Computed values

hydroxyl-covered monoclinic HfO<sub>2</sub>(-111) with OH densities of 2.3 nm⁻² (terminal) and 2.3 nm⁻² (bridging), surface Hf atom (bonded to 6 O, and to O of the adsorbate; 1.8 Å below the adsorbate-free surface's top heavy atom) beside intact adsorbed tBuOH, coverage 0.76 per nm² by HSE06 ΔSCF on r2SCAN+rVV10 geometries (remark: its lab check passed, but had no case like this; less sure for a transition metal in a compound) → XPS chemical shift of Hf 4f7/2 from the substrate component 0.27 eV